{"formula": "PbGe2SnTe5", "sg": "P3m1", "xc": "LDA", "density of states within about 0.2 eV of the Fermi level [states/eV per atom]": 0.509}
{"formula": "rock-salt InN", "sg": "Fm-3m", "case": "+1.5% biaxial strain in the (001) plane, other dimensions held", "xc": "LDA", "calculated band gap [eV]": 0.0, "measured": "unstrained InN (P63mc): band gap 0.7 eV (approximate)"}
{"formula": "scandium indium gallium oxide (ScIn2GaO6)", "sg": "R3", "xc": "PBE", "volume [Å³/atom]": 12}
{"formula": "diamond (carbon)", "xc": "GW (G0W0 from PBE)", "calculated band gap [eV]": 5.4, "measured": "band gap 5.33 eV (diamond)"}